DFT results

| crystal | space group | functional | remark | heat of formation [eV atom⁻¹] |
|---|---|---|---|---|
| V4Mo2N3 | C2 | HSE06 | - | -0.79 |
| Sr2H2O2ClBr | P3m1 | RPA@r²SCAN | - | -2.30 |
| Ca2AgIn | Fm-3m | rev-vdW-DF2 | - | -0.41 |
| BaMgCu2 | R3m | r2SCAN | - | 0.01 |
| MgIn2S4 | P-42m | MS2 | - | -0.92 |
| ThCr2Si2-type SrCo2Si2 | I4/mmm | LDA | doubtful: it includes the strain energy of another functional's geometry | -0.63 |
| SnSi5C6 | C222 | r2SCAN | - | -0.12 |
| Sc2As | P4/nmm | optB86b-vdW | - | -1.03 |